Computed values

compound; symmetry; case; theory; remark; result
bare W(110) surface; -; "Si atom (in C2H6Si; bonded to 2 C, and to 3 W of the surface) of the adsorbed product of the step SiMe3* → SiMe2* + Me* (earlier: SiMe3(NMe2) dissociates at its bond to NMe2), adsorbed at an areal density of 0.88/nm²"; RPBE ΔSCF on r2SCAN+rVV10 geometries; "not checked against measurements; the product may have lower forms"; core-level Si 2p3/2 binding-energy shift (relative to Si bonded to N and 3 C in gaseous SiMe3(NMe2), after adding the adsorbate-free surface's work function) -1.70 eV
Pca2₁ HfO2 with 9.38% Cd on cation sites, compensated by vacancies on 4.69% of O sites; -; zero stress, single Hf29Cd3O61 SQS, single domain, axis 1 ∥ long axis, axis 3 ∥ P (fluorite reference); r2SCAN+rVV10; -; "clamped-ion piezoelectric constant e33 0.51 C/m2; internal-strain term of e33 -1.65 C/m2; clamped-ion component C33 of the elastic tensor 432 GPa"
reaction Ti(N(CH3)2)* + H* → Ti* + HN(CH3)2* on Si/Ti-terminated C54-TiSi2(131) (axes a < b < c); -; -; RPBE//rev-vdW-DF2; this method puts whole depositions too far uphill; reaction energy relative to isolated adsorbed species, without coadsorbate interactions 0.20 eV
two-atom system of uncharged Cl and Fe in free space; -; lowest-energy state found, with respect to the isolated atoms; scalar-relativistic CCSD(T); not checked against measurements; "energy relative to the separated atoms at R = 0.2 Å 8445.4 eV; energy relative to the separated atoms at R = 0.25 Å 5312.6 eV; energy relative to the separated atoms at R = 0.3 Å 3475.1 eV; energy relative to the separated atoms at R = 0.35 Å 2351.8 eV; energy relative to the separated atoms at R = 0.4 Å 1633.5 eV; energy relative to the separated atoms at R = 0.45 Å 1168.9 eV"
the reaction 2 PtCl2(CO)2(g) + 8 SiHCl3(g) → Pt2Si(s) + 7 SiCl4(g) + 4 CO(g) + 4 H2(g); -; -; RPBE//rev-vdW-DF2; this method missed its lab check, putting depositions too far uphill; "electronic energy change of the reaction, ΔE -1.77 eV; ΔrG at 200 °C, pi = 1 bar for every gas -4.41 eV; ΔrG at 300 °C, pi = 1 bar for every gas -4.89 eV; ΔrG at 400 °C, pi = 1 bar for every gas -5.36 eV"
amorphous oxide of In and Zn in the atomic ratio 1:2; -; "O atom (neighbours Zn at 1.91 Å (which has 4 O), In at 2.20 Å (5 O), In at 2.21 Å (6 O), In at 2.26 Å (4 O); 1.77 Å from the defect) at an O vacancy (charge +1; the missing O was bonded to 1 In and 3 Zn; nearest metals Zn at 1.7 Å, In at 1.8 Å, Zn at 2.2 Å, Zn at 2.7 Å and In at 3.2 Å)"; r2SCAN; "a learned potential made the glass; it may ionize in a larger cell; this form is never the stable one in HSE06"; "site-projected s spin magnetisation (PAW sphere) 0.010 electrons; p-projected spin density integrated over the atomic PAW sphere 0.044 electrons"
two-atom system of uncharged Ru and Xe in free space; -; lowest-energy state found, with respect to the isolated atoms; scalar-relativistic MP2; not checked against measurements; "energy relative to the separated atoms at R = 2.6 Å 0.215 eV; energy relative to the separated atoms at R = 2.8 Å 0.122 eV; energy relative to the separated atoms at R = 3 Å 0.022 eV; energy relative to the separated atoms at R = 3.25 Å -0.028 eV"
gaseous Sn(iPr)Cl3; -; -; PBE0-D3(BJ); -; "molecular dipole moment 4.09 D; HOMO energy level -8.40 eV; computed HOMO-LUMO separation 6.42 eV; zero-point vibrational energy 254.8 kJ/mol; standard absolute molar entropy, 298 K 444 J/(mol K); harmonic frequency of the mode with the highest IR intensity 378 cm^-1"
sixth transition state in the aqueous cleavage of the Si-N bond of Si(NH2)3-NHSiH3 (a cluster model of silicon nitride) by acid hydrolysis with H3O⁺; -; "3 further explicit waters, etchant at 1 mol/L, associative path; at this point: H transfer"; ωB97M-V/SMD//B3LYP-D4; -; "Si(central)–N(leaving) Wiberg index 0.42; IAO partial charge of the central Si 1.74 e; IAO atomic charge on the departing N atom -0.92 e"
gas-phase dissociative electron attachment e⁻ + Sn(NEtMe)4 → Sn(NEtMe)3 + NEtMe⁻; -; -; PBE0-D3(BJ)//ωB97X-D3(BJ); not checked against measurements; Eth (thermochemical, 0 K) 1.71 eV
Al7InN8; Cm, no. 8; boron atom occupying an aluminum lattice site, ordered alloy, Wyckoff position 4b, coordinated by 4 N at an average distance of 1.89 Å; HSE06; -; "most positive stable charge state 1 e; lowest stable defect charge state 0.00 e"
electron attachment to an isolated Fe(CO)(NO) molecule with dissociation into neutral Fe(CO) and the NO⁻ anion; -; -; r2SCAN-D4//ωB97X-D3(BJ); "not checked against measurements; the double hybrid and the other functionals disagree; a ground state's spin is unsure"; Eth (thermochemical, 0 K) 2.50 eV
the reaction CF2C(O)CHC(CF)O* → CC(O)CHC(CF2)O* + F* on Cu(111); -; -; r2SCAN+rVV10//rev-vdW-DF2; not checked against measurements; reaction energy relative to isolated adsorbed species, without coadsorbate interactions -0.49 eV
gaseous Hf(NMe2)3(OMe); -; -; PBE0-D3(BJ); -; "molecular dipole moment 0.44 D; HOMO energy level -5.86 eV; computed HOMO-LUMO separation 5.56 eV; zero-point vibrational energy 747.3 kJ/mol; standard absolute molar entropy, 298 K 610 J/(mol K); harmonic frequency of the mode with the highest IR intensity 2964 cm^-1"
β-Si3N4; P63/m, no. 176; nitrogen vacancy, most stable geometry for each charge state; HSE06; not checked against measurements; "lowest principal value of the force dipole tensor at defect charge q = -1, Fermi level at the top of the valence band (positive when it dilates the crystal) -17.3 eV; intermediate principal component of the defect elastic dipole in charge state -1, Fermi energy at the valence-band maximum, positive for a defect that expands the host -6.8 eV; maximum eigenvalue of the elastic dipole tensor Pij for q = -1 and EF = E_VBM (positive = expansive) 12.2 eV"
dissociation AlH(Me-amd)* → AlH* + Me-amd* on the Ni(111) surface; -; Me-amd: N,N'-dimethylacetamidinate; optB88-vdW//rev-vdW-DF2; the same calculation in rev-vdW-DF2 missed its lab check; reaction barrier measured from the adsorbed reactant 0.39 eV